{"formula": "tetragonal CuAgB2S4", "sg": "I-4, tetragonal", "case": "biaxial ε∥ = +1.2%, (100) plane", "xc": "HSE06", "lowest optical phonon at the zone centre (negative if imaginary) [cm⁻¹]": 65.45}
{"formula": "Fe4Ni5", "sg": "I4/mmm", "xc": "EAM (force field)", "lowest optical phonon at the zone centre (negative if imaginary) [cm⁻¹]": 151.9}